Simulation summary

Compound; Space group; Case; Method; Surface energy [J/m2]
double perovskite Sr2AlTaO6; Fm-3m; (311) surface plane, half a plane of Ta termination above SrO3; DFT (r2SCAN); 1.48